DFT results

## F-bearing a-SiO2 + 0.7 HF(ads)/nm² in a rearranged geometry, periodic surface cell, 1.45 nm² in area
r2SCAN+rVV10 results
remark: a rebuilt layer, which a real surface needn't reach; from a provisional projection; one patch of a glass that a learned potential made
avg. ICOHP (O–Si back bonds, intact), before modification, surface O binding 1 added H: -9.07 eV
post-modification mean ICOHP of surviving back bonds to Si at surface O bonded to 1 added H: -9.40 eV

## amorphous InGaZnO_x (In/Ga/Zn molar ratio 4/2/3), Ga atom (bonded to 4 O; 3.78 Å from the defect) at interstitial H (charge +1; as a hydroxyl; nearest metals Zn at 2.5 Å, In at 2.6 Å, Ga at 2.6 Å, In at 3.3 Å and Ga at 3.4 Å)
r2SCAN results
remark: not checked against measurements; a learned potential made the glass; includes a lasting rearrangement of the glass; without the cell's charged background, about 0.2 eV higher per unit of positive charge; with the core hole its sign may differ
Ga 1s binding energy shift in the initial-state approximation, relative to the Ga mean in the pristine film: -0.18 eV
ΔEB(Ga 1s, initial state) with respect to the same site in the defect-free cell: 0.03 eV

## O interstitial in amorphous In-Ga-Zn-O (In:Ga:Zn = 2:1:3), at a site where it rests at charge 0 as a peroxide ion, with O bonded to Zn at 2.01 Å, Zn at 2.01 Å, Zn at 2.05 Å, and O bonded to Zn at 1.92 Å, In at 2.20 Å
HSE06 results
remark: a learned potential made the glass; not checked against measurements, and a related check on crystals missed; a single hole may be bound too weakly; one site in one model
effective electron–electron correlation energy U: -0.81 eV

## gaseous ZrCl3(OMe), name: trichloro(methoxo)zirconium
CCSD(T)//ωB97X-D3(BJ) results
remark: not checked against measurements
vertical ionization energy: 11.49 eV
adiabatic ionisation energy: 10.75 eV
electron affinity at the fixed neutral geometry: 0.13 eV
adiabatic EA: 0.94 eV
first VDE of the corresponding monoanion: 1.83 eV

## wurtzite GaN alloyed with Sb at 8.33% of the cation sites, fully relaxed, single Ga44Sb4N48 SQS
HSE06 results
remark: not checked against measurements
electromechanical coupling factor kt²: 0.1 %

## H-covered Si(001)-(2×1) with rebonded SB step edges, apart from the reacting sites, reaction SiH4(g) → SiH3* + H* (dissociative adsorption; SiH3 goes to the Ge atom and H to the Si atom) at two neighbouring rebonded atoms at a step's foot (bare Si and bare Ge), slab model with a 4.73 nm² lateral cell
RPBE//r2SCAN+rVV10 results
remark: not checked against measurements
adsorption energy before reaction, E(adsorbed) − E(separated): -0.07 eV
energy of reaction, from isolated reactants to product: -1.84 eV

## α-alumina, iridium replacing aluminum, net spin moment: 0 μB for charge 0, 1 μB for charge -1
r2SCAN results
remark: the carrier changes its orbital on the way; such barriers missed their lab check, and real ones can be far lower
Marcus electron-capture barrier, q = 0: 0.01 eV
nonradiative hole capture barrier in the Marcus approximation, charge state -1 before capture: 2.10 eV

## cleavage of the Si–H bond in the SiGe cluster model SiH(GeH3)F-H by aqueous F⁻, associative pathway, 3 additional explicit waters, etchant concentration 1 mol/L
ωB97M-V/SMD//B3LYP-D4 results
remark: this method missed its lab check; no saddle was found, so a constrained structure stands in for it; in ωB97M-V/SMD it lies below a neighboring minimum, so is no barrier from that side
ΔG_TS1 relative to the sum of the isolated reactants (Si–F bond making, T = 25 °C): 30.7 kJ mol⁻¹

## the reaction CH2N(CH2)CHC(CH2)O* → CH2NCHC(CH2)O* + CH2* on Cu(111)
RPBE//rev-vdW-DF2 results
ETS − EIS, with the adsorbed reactant as initial state: 1.60 eV

## macedonite (lead titanate), tantalum replacing titanium
DD-RSH-CAM results
remark: this method missed its lab check on levels
E_ZPL (hole capture, initial charge 0): 2.79 eV
Franck–Condon relaxation energy on hole trapping by the 0 charge state: 0.93 eV
mean phonon energy Eph for capture of a hole by the 0 charge state: 79 meV
lower bound on the Huang–Rhys factor S for hole capture in charge state 0: 11.8
classical barrier ΔEb for non-radiative hole capture in the 0 charge state: 0.93 eV
luminescence band maximum for radiative capture of a hole by the defect with charge 0: 1.86 eV

## platinum silicide (Pnma), germanium replacing platinum
RPBE + defect scattering theory results
remark: not checked against measurements; the crystal distorts easily, so it may depend on the cell
isotropic average of the dilute-limit defect resistivity per at.%: 51.5 μΩ cm per at.%

## bond cleavage in cyclo[C(CCH)CCHCHCHCH]* yielding cyclo[C(C)CCHCHCHCH]* and CH* on the Ru(10-15) slab
harmonic transition-state theory on optB88-vdW//rev-vdW-DF2 results
remark: the same calculation in rev-vdW-DF2 missed its lab check on barriers
lg(k_fwd/s⁻¹) at 200 °C: 2.4
lg(k_fwd/s⁻¹) at 300 °C: 4.3
lg(k_fwd/s⁻¹) at 400 °C: 5.6
log10 of the reverse rate constant in s⁻¹ at 300 °C, per site at unit coverages: 1.9

## HfO2(-111) (monoclinic, hydroxylated, terminal OH 2.3/nm², bridging OH 2.3/nm²), band of the skeletal bend at C bonded to C and three F (mixed with the skeletal bend at C bonded to C and two O; the highest in wavenumber of 4 such; one mode per cell) at the reacting site after the step OH* + CF3COOH → O2CCF3* + H2O, computational cell 1.3 nm² in area
r2SCAN+rVV10 results
remark: such values missed their lab check in r2SCAN+rVV10; the product may have lower forms
harmonic frequency: 720 cm-1
harmonic wavenumber after deuteration (H → D): 720 cm-1

## gaseous ZrCl4(OMe2), name: tetrachloro(dimethyl ether)zirconium
PBE0-D3(BJ)//ωB97X-D3(BJ) results
remark: not checked against measurements
vertical ionization energy: 10.52 eV
adiabatic ionisation energy: 9.62 eV
electron affinity at the fixed neutral geometry: 0.84 eV
adiabatic EA: 1.25 eV
first VDE of the corresponding monoanion: 1.61 eV

## As substituting for one Si atom in the topmost atomic layer of Si-terminated C54 TiSi2(111), axes chosen so that a < b < c
RPBE on rescaled rev-vdW-DF2 geometries results
remark: the same calculation in rev-vdW-DF2 missed its lab check on pure metals; the clean surface is partly reconstructed
ΔE_sub (As from AsH3(g) − 3/2 H2(g), Si to Si(s)): -0.98 eV
segregation energy ΔE_seg referenced to a like site 4.4 Å beneath the surface (negative values favour this site): -0.81 eV

## PtSn4 (Ccce), crystal structure from r2SCAN, cell edges c, a, b in order of increasing length
PBEsol results
average Fermi velocity: 7.33 ×10⁵ m/s